Calculated properties

Crystal & Space group & System & Functional & Li vacancy migration barrier along the lowest-energy path (machine-learning potential) [eV] \\
\hline
AsLiMn$_{2}$O$_{6}$ & P1 & ion: Li, by: vacancy, directions: 1 & a learned potential (on structures that it relaxed and DFT didn't) & 0.23 \\